Calculated properties

| Crystal | Space group | System | Theory | Remark | ⁹¹Zr isotropic hyperfine coupling constant [MHz] |
|---|---|---|---|---|---|
| monoclinic zirconium oxide | P2_1/c | selenium at the oxygen position (SeO), charge -1, spin 1/2, on the O site with 3 Zr at a mean 2.09 Å, about C1 symmetry, nucleus: Zr with 6 O at 2.14 to 2.27 Å and 1 Se at 2.49 Å, with the most spin | DD-PBE0 on HSE06 geometries | hardly checked against measurements for such a metal; much of the isotropic part may be the PAW potential's error; the isotropic part is numerically unsure by about 3 MHz; the orbital term is left out, and may be large; the isotropic part lacks core polarization | 62.5 |